First-principles data

formula & space group & case & functional & work function Φ [eV] \\
\hline
Co₃Ni₅ & P2/m & (211̄) surface & r2SCAN & 4.96 \\